Calculations on InBa2NbO6 (space group P4/mmm) (at 4.5 GPa) with DFT-PBEsol yield an atomic volume of 14 Å³ per atom.